Simulation summary

GGA-PBEsol run on KInSTe in Cc, in the AgInSTe lattice (remark: without LO-TO splitting) finished: top optical phonon = 341 cm-1
HSE06+D3(BJ) run on LiS8 in P-1, at 4.5 GPa (remark: without LO-TO splitting) finished: top optical phonon = 755 cm-1